{"formula": "monoclinic As2Se3", "sg": "P21/c, No. 14", "case": "point defect Sn_Se, site 4e (2 × As, mean bond length 2.41 Å)", "xc": "r²SCAN+rVV10", "m_loc(Sn), q = -1, PAW-sphere projection [Bohr magnetons]": 0.03}